Calculated properties

Neutral Vac_Pd (11-fold site) in PtPdSi (platinum palladium silicide) (Cm) (27 atoms per supercell) was studied in DFT (PBEsol), where its average outward breathing displacement of the defect's nearest neighbours equals -0.005 Å and its displacement d_max of the most displaced host atom equals 0.137 Å.

Neutral Ge_Hf in HfGeO4 (P2_12_12) (24 atoms per supercell) was studied in DFT (r2SCAN), where its average outward breathing displacement of the defect's nearest neighbours equals -0.117 Å and its displacement d_max of the most displaced host atom equals 0.160 Å.

Neutral Vac_Ca in Ca-Mg-Pt compound CaMg2Pt (Pnma) (32 atoms per supercell) was studied in DFT (r2SCAN), where its average outward breathing displacement of the defect's nearest neighbours equals -0.046 Å and its displacement d_max of the most displaced host atom equals 0.165 Å.

Within DFT (r2SCAN), neutral Vac_Ga (site 4 of 4) in Ga3As2Sb (R3) (24 atoms per supercell) is found to have an average outward breathing displacement of the defect's nearest neighbours of -0.159 Å and a displacement d_max of the most displaced host atom of 0.422 Å.

Within DFT (r2SCAN), neutral Vac_Al (next to 2 As and 2 Sb) in Al3In3As2Sb4 (Cm) (36 atoms per supercell) is found to have an average outward breathing displacement of the defect's nearest neighbours of -0.149 Å and a displacement d_max of the most displaced host atom of 0.590 Å.

Neutral Ti_Mg in Mg-Ti-Sn compound Mg2TiSn (P4/mmm) (32 atoms per supercell) was studied in DFT (r2SCAN), where its average outward breathing displacement of the defect's nearest neighbours equals -0.049 Å and its displacement d_max of the most displaced host atom equals 0.074 Å.

Within DFT (r2SCAN), neutral Vac_K in NiSrK2N6O12 (Fm-3) (44 atoms per supercell) is found to have an average outward breathing displacement of the defect's nearest neighbours of 0.122 Å and a displacement d_max of the most displaced host atom of 0.199 Å.

Within hybrid DFT (HSE06), a neutral Li vacancy (site 2 of 3) in Li3RuO4 (P2/c) (32-atom cell) is found to have an average outward breathing displacement of the defect's nearest neighbours of 0.031 Å and a displacement d_max of the most displaced host atom of 0.186 Å.

Neutral Vac_S in SnSTe (I4_1md) (24 atoms per supercell) was studied in DFT (r2SCAN), where its average outward breathing displacement of the defect's nearest neighbours equals -0.473 Å and its displacement d_max of the most displaced host atom equals 1.522 Å.

Within DFT (PBEsol), neutral Vac_Ta (site 1 of 2) in CrTiTaC3 (chromium titanium tantalum carbide) (Cm) (24 atoms per supercell) is found to have an average outward breathing displacement of the defect's nearest neighbours of -0.011 Å and a displacement d_max of the most displaced host atom of 0.219 Å.

A neutral Ga vacancy (site 2 of 4) in Ga4Al3N5P2 (Cm) (28-atom cell) was studied in DFT (r2SCAN), where its average outward breathing displacement of the defect's nearest neighbours equals 0.281 Å and its displacement d_max of the most displaced host atom equals 0.352 Å.

Neutral Vac_Mg (site 1 of 3) in Mg5Zn3O8 (magnesium zinc oxide) (F222) (32 atoms per supercell) was studied in DFT (r2SCAN), where its average outward breathing displacement of the defect's nearest neighbours equals 0.143 Å and its displacement d_max of the most displaced host atom equals 0.185 Å.

Within DFT (r2SCAN), neutral Vac_Tl (site 2 of 3) in Tl2CN2 (P-1) (30 atoms per supercell) is found to have an average outward breathing displacement of the defect's nearest neighbours of 0.262 Å and a displacement d_max of the most displaced host atom of 0.418 Å.

Within r²SCAN+rVV10, neutral Vac_Hg in Ca2HgI4 (calcium mercury iodide) (R-3m) (28 atoms per supercell) is found to have an average outward breathing displacement of the defect's nearest neighbours of -0.026 Å and a displacement d_max of the most displaced host atom of 0.042 Å.

Within DFT (r2SCAN), neutral Vac_P (site 1 of 3) in Ga8P5Sb3 (R3) (32 atoms per supercell) is found to have an average outward breathing displacement of the defect's nearest neighbours of 0.003 Å and a displacement d_max of the most displaced host atom of 0.961 Å.

Neutral Vac_Al (next to 6 Al, 3 Nb and 3 Zr) in Zr3NbAl2C2 (zirconium niobium aluminum carbide) (P3m1) (32 atoms per supercell) was studied in DFT (r2SCAN), where its average outward breathing displacement of the defect's nearest neighbours equals -0.010 Å and its displacement d_max of the most displaced host atom equals 0.086 Å.

Within DFT (r2SCAN), a neutral Se-on-Hg antisite (site 1 of 2) in CdHgZnSe3 (P3m1) (36-atom cell) is found to have an average outward breathing displacement of the defect's nearest neighbours of 0.004 Å and a displacement d_max of the most displaced host atom of 1.272 Å.

Within DFT (r2SCAN), neutral Vac_C in AuTi4C2As (P-6m2) (32 atoms per supercell) is found to have an average outward breathing displacement of the defect's nearest neighbours of 0.075 Å and a displacement d_max of the most displaced host atom of 0.095 Å.

Neutral Vac_Ge (4-fold site) in Ca2PtGe2 (calcium platinum germanide) (C2/m) (30 atoms per supercell) was studied in DFT (r2SCAN), where its average outward breathing displacement of the defect's nearest neighbours equals 0.184 Å and its displacement d_max of the most displaced host atom equals 0.245 Å.

Within DFT (PBEsol), neutral Vac_Al in Pb2AlTaO6 (lead aluminum tantalum oxide) (R-3) (40 atoms per supercell) is found to have an average outward breathing displacement of the defect's nearest neighbours of 0.108 Å and a displacement d_max of the most displaced host atom of 0.637 Å.

Neutral Ta_Mo (site 1 of 3) in Ta3Mo3C4 (tantalum molybdenum carbide) (P4mm) (40 atoms per supercell) was studied in DFT (r2SCAN), where its average outward breathing displacement of the defect's nearest neighbours equals 0.023 Å and its displacement d_max of the most displaced host atom equals 0.083 Å.

Neutral Vac_Sr (13-fold site) in Sr-Zn-In compound Sr4ZnIn (P4/mmm) (24 atoms per supercell) was studied in DFT (r2SCAN), where its average outward breathing displacement of the defect's nearest neighbours equals 0.024 Å and its displacement d_max of the most displaced host atom equals 0.899 Å.

Neutral Vac_Cu in Ir-Cu compound Ir3Cu (P4/mmm) (32 atoms per supercell) was studied in DFT (r2SCAN), where its average outward breathing displacement of the defect's nearest neighbours equals -0.026 Å and its displacement d_max of the most displaced host atom equals 0.034 Å.

Within DFT (r2SCAN), neutral Al_Ir in Al2InNiIr2Ti3 (Amm2) (27 atoms per supercell) is found to have an average outward breathing displacement of the defect's nearest neighbours of 0.036 Å and a displacement d_max of the most displaced host atom of 0.065 Å.